Crystal	Case	Theory	Remark	Result
a Si dangling bond (backed by two O and one Si) near the interface of SiO2 on Si(111)	1.4 Å into the amorphous SiO2 from interface 1, total charge -1, reaction: Si-H + H in a bond of the channel → bare Si + H2	DFT-r2SCAN	one path at one site in one model; the bonds that change differ from those named; a lower spin state wasn't relaxed; the same calculation in HSE06 missed its lab check	barrier for the forward reaction 1.54 eV
normal In–O bond near the Al$_{2}$O$_{3}$/In$_{0.5}$Ga$_{0.5}$As interface on the cation-terminated (001) face	0.5 Å into the amorphous Al2O3 from interface 1, the upper cation-terminated (001) face of In0.5Ga0.5As against Al2O3, total charge 0, reaction: among the atoms of In-O + HF, a step that breaks In-O and F-H and forms O-H	HISS	one path at one site in one model; a more direct path may be much lower; not checked against measurements	barrier for the forward reaction 0.03 eV; reverse barrier 1.21 eV